Simulation summary

beta-Si3N4 in P63/m, P on Si's site next to Si on N's site | HSE06 (remark: some electrons of P_Si–Si_N(-4) may be the host's own; P_Si–Si_N(-4) may not be converged; P_Si–Si_N can rearrange into a lower defect; the host may rearrange around P_Si–Si_N(-4); shallow levels aren't counted) | lowest stable charge -4 e
(10-10)-oriented LiMg4Os2H13 surface in P63/mmc, hexagonal, outermost layer half a plane of Mg4H6, subsurface 4 H, from the bulk band edges | r2SCAN | electron affinity 1.37 eV